Computed values

We ran PBEsol, harmonic on ordered In0.875Al0.125As (No. 216) (element: In) and found that its PBEsol rms displacement of In along one axis at 298 K is 0.118 angstrom.